DFT results

[r2SCAN meta-GGA] amorphous ternary oxide containing indium and zinc in a mole ratio of 2 to 1, O atom (bonded to 4 In; 3.13 Å from the defect) at an O vacancy holding one H (charge +1; as H on metal; the missing O was bonded to 3 In; nearest metals In at 1.7 Å, In at 2.0 Å, In at 3.3 Å, Zn at 3.5 Å and In at 3.6 Å) (remark: not checked against measurements; a learned potential made the glass; includes a lasting rearrangement of the glass; without the cell's charged background, about 0.2 eV higher per unit of positive charge; with the core hole its sign may differ): initial-state chemical shift of the O 1s binding energy from its mean in the defect-free film = 0.09 eV, initial-state oxygen 1s core-electron binding energy minus that of the same atom without the defect = -0.11 eV
[DFT (PBEsol)] monoclinic HfO₂, space group P21/c, with Y on 12.5% and W on 6.25% of cation sites, σ = 0, single SQS configuration, Hf₂₆Y₄W₂O₆₄ (remark: not checked against measurements): ΔE relative to the polar Pca2_1 phase = -52.7 meV per formula unit
[rev-vdW-DF2] MoO₂(a) → MoO(a) + O(a) on the Mo(110) surface with a preadsorbed carbon density of 7.1 atoms/nm², simulation cell of 1.12 nm² in the surface plane (remark: this method missed its lab check on clean surfaces' barriers; the surface itself rearranges; the layer rearranges into a higher form than its reference, and a lower one may exist; the layer rearranges into a lower form than its reference; the layer has a lower arrangement that the search missed; the search may have missed a lower arrangement of the layer; may include a further rebuilding of the surface): reverse activation energy relative to the separately adsorbed products = 2.25 eV
[PBEsol ΔSCF on r2SCAN+rVV10 geometries] hydroxyl-covered anatase TiO₂(001) with a terminal OH density of 4.7 × 10¹⁴ cm⁻², surface Ti atom (bonded to 6 O; 1.5 Å below the adsorbate-free surface's top heavy atom) beside the adsorbed product of the step O-H* + MoO2Cl2 → O-MoO2Cl* + HCl, θ = 0.78 nm⁻² (remark: its lab check passed, but had no case like this; the real surface's full reconstruction is left out; the product may have lower forms; less sure for a transition metal in a compound): Ti 2p3/2 core-level shift with respect to the substrate line = -0.01 eV
[RPBE] CuBe [Pm3̄m, no. 221], under uniaxial tension along [111], all other stress components relaxed (remark: the same calculation in r2SCAN missed its lab check; in r2SCAN an instability sets in before the peak): ideal tensile strength σ_ideal at the first Cauchy stress maximum = 23.3 GPa
[HISS] arsenic vacancy near the interface between Al₂O₃ and In-terminated InAs(001), InAs side, 2.0 Å from interface 1, i.e. the upper (001) face of InAs with cation termination meeting Al₂O₃ (remark: one site in one model; one charge is only metastable; a nearby site is lower; a lower state of another sort isn't counted; includes a wider rearrangement of the stack; the defect moves or rebonds away from this site; the same calculation in HSE06 missed its lab check): ε(+1/0) − E_VBM, InAs = 1.33 eV, ε(+1/-1) − E_VBM, InAs = 1.36 eV
[LAK on r2SCAN geometries] amorphous multicomponent oxide with In, Ga and Zn cations in a mole ratio of 2:1:2, O atom (bonded to 1 In, 1 Ga and 1 Zn; to 2 In, 1 Ga and 1 Zn without the defect; 2.43 Å from the defect) at an O vacancy holding two H (charge +2; as one H on metal and a hydroxyl; the missing O was bonded to 2 In and 1 Zn; nearest metals In at 1.8 Å, Zn at 2.5 Å, Zn at 2.7 Å, In at 2.8 Å and Zn at 3.2 Å) (remark: such values missed their lab check; a learned potential made the glass; the structure isn't a minimum in HSE06; includes a lasting rearrangement of the glass): ¹⁷O QCC (C_Q) = 4.13 MHz
[LC-ωPBE-D3(BJ)/SMD//B3LYP-D4] aqueous cleavage of the Si-O bond of Si(OH)3-OC(O)CH3 (a cluster model of deposited SiO2) by F⁻, 1 M etchant, 3 more waters treated explicitly, associative channel (remark: this method missed its lab check; the change with temperature is unreliable): log10 of the reaction rate per bond in 1/s from the Eyring equation at 80 °C with 1 M etchant = 5.8
[HISS] ZnO, Sb atom occupying a Zn lattice site (SbZn), total magnetic moment 0 μB for q = +3 and 1 μB for q = +2, metastable configuration at q = +2 (remark: one charge is never the lowest (negative U)): mass-weighted structural difference ΔQ = (Σ mi ΔR_i²)^½ between charge states +3 and +2 = 1.76 amu^½ Å, maximum ionic displacement between the +3 and +2 charge states = 0.20 Å
[HSE06-D3//r2SCAN+rVV10] Ta(NMe2)5 adsorbed on bare Cu2O(111), not dissociated, surface concentration 0.81E14 cm-2 (remark: not checked against measurements): adsorption energy E_ads (negative = exothermic) = -2.74 eV
[LAK ΔSCF on r2SCAN geometries] amorphous In-Ga-Zn oxide (In:Ga:Zn = 3:2:1), metal with a share of the trapped electrons at interstitial H (charge -1; with two electrons trapped on metals) (remark: not checked against measurements; a learned potential made the glass; most sites may ionize in a larger cell; some sites include a lasting rearrangement of the glass; most sites are probably less stable than at charge +1): 1-sigma scatter of the In 3d core-electron binding energy shift (ΔCEBE) across 45 sites where the atom concerned is indium = 0.25 eV
[r2SCAN+rVV10 on rescaled rev-vdW-DF2 geometries] diffusion of subsurface O toward the Si-terminated IrSi(011) surface, axis convention b < a < c, 5.1 O atoms per nm² (4 per cell), most weakly bound atom from the most stable site within the top 2.15 Å below the surface to the most stable surface site, other atoms of the layer left on the surface (remark: not checked against measurements; the layer reconstructs the surface, and other reconstructions may be lower; a whole plane shifted sideways, so it may depend on the slab's size; metastable, as a structure with another adatom moved lies lower; the saddle leads to a state with another adatom moved; not the effective barrier, as the route passes a lower minimum that would trap the atom): saddle-point energy relative to the initial site, ZPE not included = 0.34 eV